At the r2SCAN level, W6RuC7 (space group P-6m2) (face: (0 0 1)) shows a mean surface energy of the equilibrium shape of 3.51 J/m², a share of the equilibrium shape on its main form of face of 28 %, a flatness of the equilibrium shape of 1.02, an elongation of the equilibrium shape of 1, a sphericity of the equilibrium shape of 0.96 and a formation energy of a 5 nm particle of 0.243 eV per atom.